HSE06 gives O4Pb2S2TiZr (I4mm, no. 107) a calculated lowest direct band-gap energy E_dir of 2.663 eV.